Computed values

rhombohedral MgBeMo2N4 in R3m, #160; DFT-r2SCAN; energy of formation -0.94 eV per atom
MoFe3Au3ZnSn in P4mm; DFT-r2SCAN; density 11.89 g/cm³; energy above competing phases 66 meV/atom; cohesive energy 3.87 eV/atom; states at Fermi level 0.46 per eV per atom
Mn2CuBe7Al2 in R-3m; DFT-PBEsol; net moment 0.11 μB per atom
tetragonal Zn9Be2Mn2As2Te10 in P-4m2, #115, (100) surface; r2SCAN+rVV10 (remark: may be polar); surface energy 0.54 J/m²
Y12Fe2Ru3Pb in Immm; DFT-r2SCAN; energy of formation -0.26 eV per atom
monoclinic Ga3CrTe6 in P21/m, #11; r2SCAN+rVV10; density 5.87 g/cm³; energy above competing phases 46 meV/atom; cohesive energy 3.14 eV/atom; states at Fermi level 0.18 per eV per atom
K2TiSe3 in Cmc21; r2SCANh; theoretical least direct gap 1.73 eV; theoretical band gap with spin-orbit coupling 1.71 eV; density 3.33 g/cm³; energy above competing phases -18 meV/atom
rhombohedral Ni2MnTiO6 in R3, #146, (11-26) surface; r2SCAN+U (remark: may be polar); surface energy 1.60 J/m²